* Ba2ZrTiO6 in P4mm: DFT-PBEsol static permittivity 52.8
* Ba2 O6 Sn1 Ti1 in Fm-3m: DFT-PBE static permittivity 36.9
* ordered AlAs0.25P0.75 in P-43m: revPBE+D3(BJ) (remark: doubtful) static permittivity 10.2
* Ge1 O8 Si2 Ti1 in C2: DFT-r2SCAN static permittivity 4.9
* ordered Sc0.6In0.2Ga0.2N in R3m: DFT (LDA) static permittivity 43.6
* Cl2 Cu1 Li1 in P3m1: DFT-PBE static permittivity 6.2
* As2 O6 Pb1 in P-31m: DFT-PBEsol static permittivity 17.8
* ordered AgBr0.75Cl0.25 in Pm-3m: DFT-PBE static permittivity 21.1
* ZnSiN2 in R3m: DFT-PBE (remark: doubtful) static permittivity 11.4
* ordered ZnS0.5Se0.5 in Pmc2_1: DFT-PBEsol static permittivity 9.5
* ordered Mg0.5Zn0.5O in P4/mmm: DFT-PBE static permittivity 17.8
* yttrium chloride in P6_3/m: DFT-PBEsol static permittivity 9.1
* tetragonal BiOCl in P4/nmm: PBE+D3(BJ) static permittivity 41.2
* ordered MgGe0.5Si0.5N2 in Pc: DFT-PBEsol static permittivity 9.0
* boron subphosphide in R-3m: DFT-PBEsol static permittivity 7.9
* Cu3 S1 Se3 Ta1 in R3m: DFT-PBEsol static permittivity 7.5
* ordered ZnSe0.25Te0.75 in Amm2: DFT-PBEsol (remark: doubtful) static permittivity 11.8
* Ag1 Cl6 Cs1 In1 Rb1 in F-43m: DFT-PBE (remark: doubtful) static permittivity 14.4
* germanium nitride in I-43d: DFT-PBEsol static permittivity 12.3 [experiment: Ge3N4 (amorphous): static permittivity 8 (CVD film)]
* Be1 Mg1 O2 in Cm: DFT-PBE static permittivity 10.2
* ordered AlAs0.25P0.25Sb0.5 in Pm: DFT-PBE (remark: doubtful) static permittivity 12.7
* ordered Mg3Sb0.5P0.5As in Fmm2: DFT-PBEsol (remark: doubtful) static permittivity 14.4
* Cs2SnBrCl5 in I4mm: DFT-PBEsol static permittivity 6.4
* Ba1 Li4 N2 in I4_1/amd: DFT-PBE (remark: doubtful) static permittivity 14.7